reduced-density amorphous InGaZnO4 (ρ = 5.24 g cm⁻³), O atom (bonded to 1 In, 1 Ga and 1 Zn; 2.26 Å from the defect) at interstitial H (charge -1; as H on metal; nearest metals Ga at 1.6 Å, Ga at 1.8 Å, Ga at 2.6 Å, Zn at 2.7 Å and Zn at 3.4 Å)
functional: r²SCAN
remark: such values missed their lab check; a learned potential made the glass; usually not the lowest form at this charge
C_Q(¹⁷O): 5.00 MHz
electric field gradient asymmetry parameter: 0.53